First-principles data

| compound | symmetry | method | result |
|---|---|---|---|
| MnSnRuO6 | No. 102 | r2SCAN + SOC | m_orb(Mn) for M ∥ c -0.014 μB; m_orb(Ru) for M ∥ c 0.034 μB; orbital moment μ_L of Mn for spins parallel to the a axis -0.014 μB; orbital moment μ_L of Ru for spins parallel to the a axis 0.009 μB |
| TaCr3Al2C2 | P3m1 | r2SCAN + SOC | m_orb(Ta) for M ∥ [0.50 1 0.03] -0.020 μB; Ta orbital moment for magnetization along [1 2 −3] 0.001 μB |
| FeNi6Pd2 | No. 12 | r2SCAN + SOC | m_orb(Fe) for M ∥ [1 0 0.83] 0.056 μB; m_orb(Pd) for M ∥ [1 0 0.83] 0.025 μB; Fe orbital magnetic moment (spin quantization axis along b) 0.054 μB; Pd orbital magnetic moment (spin quantization axis along b) 0.027 μB |
| Ba2IrO4 | No. 123 | r2SCAN + SOC | m_orb(Ir) for M ∥ c -0.037 μB; m_orb(O) for M ∥ c 0.024 μB; orbital moment μ_L of Ir for spins parallel to the a axis 0.236 μB; orbital moment μ_L of O for spins parallel to the a axis 0.000 μB |
| FePtP | P4/nmm | r2SCAN + SOC | m_orb(Fe) for M ∥ c -0.011 μB; orbital moment μ_L of Fe for spins parallel to the a axis 0.041 μB |
| MnP2S6 | No. 146 | r2SCAN + SOC | m_orb(Mn) for M ∥ c 0.003 μB; orbital moment μ_L of Mn for spins parallel to the a axis 0.004 μB |
| Sc2Co2Ga3 | No. 12 | r2SCAN + SOC | m_orb(Sc) for M ∥ [0.09 0 1] -0.005 μB; m_orb(Co) for M ∥ [0.09 0 1] 0.029 μB; m_orb(Sc) for M ∥ [1 0 0.40] 0.002 μB; m_orb(Co) for M ∥ [1 0 0.40] 0.030 μB |
| V2MnFeIr2Al2 | No. 115 | r2SCAN + SOC | m_orb(Fe) for M ∥ c 0.016 μB; orbital moment μ_L of Fe for spins parallel to the a axis 0.020 μB |
| CoMnTe2 | No. 115 | r2SCAN + SOC | m_orb(Co) for M ∥ [0 1 −0.61] 0.092 μB; m_orb(Mn) for M ∥ [0 1 −0.61] 0.051 μB; m_orb(Te) for M ∥ [0 1 −0.61] 0.007 μB; Mn orbital moment for magnetization along [032] 0.043 μB; Te orbital moment for magnetization along [032] 0.015 μB |
| VCrRh2 | No. 123 | r2SCAN + SOC | m_orb(V) for M ∥ c -0.003 μB; m_orb(Cr) for M ∥ c -0.003 μB; m_orb(Rh) for M ∥ c 0.003 μB; orbital moment μ_L of V for spins parallel to the a axis -0.010 μB; orbital moment μ_L of Cr for spins parallel to the a axis 0.003 μB; orbital moment μ_L of Rh for spins parallel to the a axis 0.005 μB |
| V2CrMn3 | No. 123 | r2SCAN + SOC | m_orb(Cr) for M ∥ c -0.015 μB; orbital moment μ_L of Cr for spins parallel to the a axis -0.015 μB |
| LaCrSi2 | No. 63 | r2SCAN + SOC | Cr orbital magnetic moment (spin quantization axis along b) -0.015 μB; orbital moment μ_L of La for spins parallel to the a axis -0.004 μB; orbital moment μ_L of Cr for spins parallel to the a axis -0.017 μB |